First-principles data

Calculations on Na2Sc2USe6 [C2/m] with r2SCAN+rVV10 yield an energy offset ΔE to the next same-spin valence band of 0.01 eV.

With r2SCAN meta-GGA, we obtain for Na2YPuO6 [R3] an energy offset ΔE to the next same-spin valence band of 0.01 eV.

With r2SCAN+rVV10, we obtain for FrGdMnSe3 [Cmcm] an energy offset ΔE to the next same-spin valence band of 0.00 eV.

With r2SCAN+U, we obtain for RbCr5O8 [C2/m] an energy offset ΔE to the next same-spin valence band of 0.09 eV.

With r2SCAN+U+rVV10, we obtain for HgInVCl6 [C2] an energy offset ΔE to the next same-spin valence band of 0.01 eV.

With r2SCAN meta-GGA, we obtain for Li2OsO4 [P-1] an energy offset ΔE to the next same-spin valence band of 0.09 eV.

Calculations on Tl3UGe2Se6 [C2/m] with r2SCAN+rVV10 yield an energy offset ΔE to the next same-spin valence band of 0.02 eV.

Calculations on BiCmO3 [C2/m] with r2SCAN meta-GGA yield an energy offset ΔE to the next same-spin valence band of 0.08 eV.

With r2SCAN meta-GGA, we obtain for CuZnF4 [Cmmm] an energy offset ΔE to the next same-spin valence band of 0.70 eV.

Calculations on Cu2ZnO3 [Pmmn] with r2SCAN meta-GGA yield an energy offset ΔE to the next same-spin valence band of 0.00 eV.

Calculations on Pu2(CN2)3 [C2/m] with r2SCAN meta-GGA yield an energy offset ΔE to the next same-spin valence band of 0.30 eV.

Calculations on GdVO4 [I41/amd] with r2SCAN meta-GGA yield an energy offset ΔE to the next same-spin valence band of 0.01 eV.

Calculations on KSrMoF6 [P-31c] with r2SCAN+U yield an energy offset ΔE to the next same-spin valence band of 0.00 eV.

Calculations on LiCrPO4 [P21/m] with r2SCAN+U yield an energy offset ΔE to the next same-spin valence band of 0.00 eV.

With r2SCAN+U, we obtain for VSiF6 [R-3] an energy offset ΔE to the next same-spin valence band of 0.02 eV.

With r2SCAN+U, we obtain for TlFeO3 [Pnma] an energy offset ΔE to the next same-spin valence band of 0.00 eV.